Simulation summary

When an Al atom dissolved interstitially in amorphous MgAl2O4 (charge 0, mean over cells' lowest sites) is calculated with DFT-r2SCAN (remark: a learned potential made the glass; an electronic state is unsure), the total magnetic moment is 1 μ_B. When layered hexagonal (held flat) AlN with Lu on 16.7% of the cation sites (clamped to the wurtzite phase's (0001) plane at 0% biaxial strain, one quasi-random Al40Lu8N48 cell) is calculated with r2SCAN+rVV10, the effective coordination number around Al is 3.4, the mean interatomic distance from Al to its bonded neighbors is 1.835 Å, the effective coordination number around Lu is 4.4, the mean interatomic distance from Lu to its bonded neighbors is 2.112 Å, the effective coordination number around N is 3.3 and the mean interatomic distance from N to its bonded neighbors is 1.855 Å. We ran RPBE//rev-vdW-DF2 on the reaction Al(CH3CH(CH2)CH3)2(N(CH3)2)* → Al(CH3CH(CH2)CH3)2* + N(CH3)2* on Al-terminated γ-TiAl(110) and found that its reaction barrier measured from the adsorbed reactant is 0.59 eV and its energy of the activated complex relative to the reactant in the gas phase is 0.35 eV. We ran r2SCAN+rVV10 on rescaled r2SCAN geometries on the H interstitial (H(i)) in HfN in Fm-3m (under 1 bar of H2, if no compound forms) (remark: not checked against measurements) and found that its log₁₀ solubility of H (H/host atomic ratio) at 100 °C is -23.4, its log₁₀ solubility of H (H/host atomic ratio) at 400 °C is -14.6 and its log₁₀ solubility of H (H/host atomic ratio) at 800 °C is -10.6. We ran RPBE on rescaled r2SCAN geometries on a suspended 0.81 nm diameter [110]-oriented nanowire of Rh in Fm-3m (10 atoms per repeat) (remark: functionals differ widely on its moments) and found that its g(E_F), electronic density of states per atom at the Fermi level is 1.84 states/(eV atom). We ran transition-state theory on HSE06-D3(BJ)//r2SCAN+rVV10 on the reaction N-H* + MoCl5 → N-MoCl4* + HCl at a full inhibitor layer of benzoic acid (bound by PhCOOH + NH2* → C7H5O2* + NH3; 4.3 per nm²) on amorphous Si3N4 with surface densities of 4.3 NH2 and 4.3 NH per nm² (1.16 nm² cell, gas at 10 Pa) (remark: not checked against measurements; a higher saddle may lie on the way; an unconfirmed saddle; its edge-sharing tetrahedra may be unusually reactive; one patch of a glass that a learned potential made; the slab has a lower form; with estimated vibrations) and found that its log10 of the fraction of impinging molecules that react at 400 °C is -18.4. When the reaction C2* → 2 C* on Al-terminated θ-CuAl2(001) is calculated with r2SCAN+rVV10//rev-vdW-DF2 (remark: the same calculation in rev-vdW-DF2 missed its lab check; the saddle has no imaginary mode on a rigid slab), the reaction barrier measured from the adsorbed reactant is 2.04 eV. When CH3CC* → CH2CC* + H* on Al/Sc-terminated Al3Sc(111) is calculated with harmonic transition-state theory on rev-vdW-DF2 (remark: this method missed its lab check on barriers), the log10 k_fwd (s⁻¹) at 200 °C is 4.5, the log10 k_fwd (s⁻¹) at 300 °C is 6.1, the log10 k_fwd (s⁻¹) at 400 °C is 7.2 and the 300 °C reverse rate constant per site at unit coverages, log10(k/s⁻¹) is 7.5.